DFT results

CaPo (F-43m) by r2SCAN+rVV10 → net magnetization 0.0 μB/atom
CaSc2Se4 (Pnma) by r2SCAN+rVV10 → net magnetization 0.0 μB/atom
Li<sub>4</sub>Si<sub>2</sub>S<sub>3</sub> (P-3m1) by r²SCAN → net magnetization 0.0 μB/atom
ThRhP (thorium rhodium phosphide) (P-6m2) by r²SCAN → net magnetization 0.0 μB/atom
RbInO2 (R-3m) by r²SCAN → net magnetization 0.0 μB/atom
matlockite-type PbBrF by r2SCAN+rVV10 → net magnetization 0.0 μB/atom
NbAs (I41md) by r²SCAN → net magnetization 0.0 μB/atom
ScNbRh<sub>2</sub>As<sub>2</sub> (scandium niobium rhodium arsenide) (P2<sub>1</sub>/m) by PBEsol → net magnetization 0.0 μB/atom
BaAcAl<sub>6</sub> intermetallic (Pmm2) by r²SCAN → net magnetization 0.0 μB/atom
NiHg intermetallic (Pm-3m) by PBE → net magnetization 0.0 μB/atom
defect chalcopyrite ZnGa<sub>2</sub>Se<sub>4</sub> by HSE06+D3 → net magnetization 0.0 μB/atom
EuRu2Ga2B (P4/mmm) by r²SCAN → net magnetization 0.0 μB/atom
Ba3CaPo2S3 (P63/mcm) by r²SCAN → net magnetization 0.0 μB/atom
PrCuGaGe<sub>2</sub> (praseodymium copper gallium germanide) (I4mm) by r²SCAN (remark: 4f moments left out) → net magnetization 0.0 μB/atom
SrZr<sub>2</sub>TeS<sub>3</sub> (I4/mmm) by r2SCAN+rVV10 → net magnetization 0.0 μB/atom
Cs5ScTh(AsO4)4 (P3m1) by r²SCAN → net magnetization 0.0 μB/atom
Sc<sub>2</sub>O<sub>2</sub>Se (P-3m1) by PBEsol → net magnetization 0.0 μB/atom
CuGa2 (Fm-3m) by r²SCAN → net magnetization 0.0 μB/atom
Cs<sub>2</sub>CaMgCl<sub>6</sub> (cesium calcium magnesium chloride) (P4/mmm) by r2SCAN+rVV10 → net magnetization 0.0 μB/atom
La<sub>2</sub>Co intermetallic (Pnnm) by PBE → net magnetization 0.0 μB/atom
NdIr2Si2 (I4/mmm) by r²SCAN (remark: 4f moments left out) → net magnetization 0.0 μB/atom
Na2MoO4 (Cmcm) by PBEsol → net magnetization 0.0 μB/atom
La(SO<sub>4</sub>)Br (R3m) by r2SCAN+D3 → net magnetization 0.0 μB/atom
CsLiY<sub>2</sub>O<sub>4</sub> (cesium lithium yttrium oxide) (R3m) by r²SCAN → net magnetization 0.0 μB/atom
Gd<sub>3</sub>Y<sub>2</sub>Pt<sub>2</sub>Pb intermetallic (Fmm2) by r²SCAN → net magnetization 3.0 μB/atom
Ac3Mg3Ni2Zn (P-62m) by r²SCAN → net magnetization 0.0 μB/atom
Zr<sub>2</sub>SiP<sub>3</sub> (P-4m2) by LDA → net magnetization 0.0 μB/atom
PtPbBi (P213) by r2SCAN+rVV10 → net magnetization 0.0 μB/atom
CrV<sub>2</sub>O<sub>7</sub> (chromium vanadium oxide) (C2) by r2SCAN+U → net magnetization 0.2 μB/atom
Ac<sub>2</sub>MgThO<sub>6</sub> (actinium magnesium thorium oxide) (P4/mmm) by r²SCAN → net magnetization 0.0 μB/atom
Mg<sub>2</sub>Pt<sub>2</sub>SnSi (magnesium platinum tin silicide) (Pmc2<sub>1</sub>) by r²SCAN → net magnetization 0.0 μB/atom
SrLaCu<sub>2</sub>O<sub>6</sub> (strontium lanthanum copper oxide) (R32) by r²SCAN → net magnetization 0.0 μB/atom